Computed values

Crystal	Symmetry	System	Theory	Result	measured
La5Pb3	P63/mcm	Cd substituting for Pb, 8.33% Cd	r²SCAN	lattice constant a 9.576 Å; lattice constant c 7.148 Å; mean distance from the doped site to its 11 nearest neighbours 3.604 Å; change in volume per atom -0.206 %	-
Al2Cu	P-3m1	-	PBE	lattice constant a 2.863 Å; lattice constant c 6.263 Å; density 4.389 g/cm³; mean distance to the nearest neighbour 2.581 Å; shortest distance between two atoms 2.581 Å	Al2Cu (I4/mcm): density 4.35 g/cm³
NiAs-type SnCu	P63/mmc	-	PBEsol	lattice constant a 4.123 Å; lattice constant c 4.967 Å; density 8.278 g/cm³; mean distance to the nearest neighbour 2.584 Å; shortest distance between two atoms 2.484 Å	a = 4.198, c = 5.096 Å (NiAs type)
TiNb2CN2	I4mm	-	PBE	lattice constant a 3.111 Å; lattice constant c 13.16 Å	-